GGA-PBEsol predicts that KZnSb (P-6m2, no. 187) (biaxial ε∥ = +1.5%, (0001) plane) has a theoretical direct gap Eg,dir of 0.460 eV. GGA-PBEsol gives β-PbO2 (P42/mnm) a lattice parameter along the a axis of 5.000 angstrom, a unit cell dimension c of 3.413 angstrom, a volumetric mass density of 9.312 g/cm³, a mean nearest-neighbour distance of 2.175 angstrom and a mean Pb–neighbor distance (6 nearest neighbors) of 2.180 angstrom. Experimentally, PbO2 (P42/mnm) has a = 4.96 Å (tP6) and a density of 9.4 g/cm³ (plattnerite (tetragonal)). DFT-LDA gives 4H-metallic silver (P63/mmc before relaxation) a density of states N(E) averaged over approximately EF ± 0.2 eV of 0.274 states/eV per atom. GGA-PBEsol predicts that alpha-NiS (P63/mmc) (-1.6% uniaxial strain along [1-100]) has a lattice parameter along the a axis of 3.374 angstrom, a unit cell dimension c of 5.087 angstrom, a volumetric mass density of 5.929 g/cm³, a mean nearest-neighbour distance of 2.318 angstrom, a minimum first-shell distance around Ni of 2.318 angstrom and a largest Ni–ligand distance in the first coordination shell of 2.544 angstrom. In experiments on unstrained NiS (NiAs type, P63/mmc), a = 3.439, c = 5.348 Å and the density is 5.5 g/cm³. PBE+D3(BJ) gives In2GaP2As (I-4m2, no. 119) a formation energy of -0.25 eV/atom. GGA-PBEsol gives wurtzite ZnS (P63mc) (+2% biaxial strain in the (0001) plane) a lowest ω_opt(Γ) (< 0 if imaginary) of 69.54 cm-1, an average lattice thermal conductivity at 300 K of 34.30 W/mK, an in-plane (⊥ c) lattice thermal conductivity at 300 K of 34.62 W/mK, a lattice thermal conductivity in the c direction at 300 K of 33.64 W/mK and an average κL at 300 K (isotopically pure) of 37.70 W/mK. Experimentally, unstrained ZnS (phase not stated) has a thermal conductivity of 0.27 W/(cm K) (300 K, pulse method) and a thermal conductivity of 27 W/(m K) (grade ZnS(m)). Experimentally, unstrained ZnS (wurtzite, P63mc) has a thermal conductivity of 27 W/(m K) (in the basal plane). GGA-PBEsol predicts that SrMg2Sb2 (P-3m1, no. 164) (biaxial ε∥ = -2%, (0001) plane) (remark: without LO-TO splitting) has a highest optical phonon frequency at Γ of 249 cm-1. PET-OMat-S (machine-learned potential) gives BeCdSSe (P3m1) (-3.6% biaxial strain in the (0001) plane) an elastic strain energy of 17.60 meV per atom and a mean in-plane normal stress in the tension-positive convention of -3.800 GPa.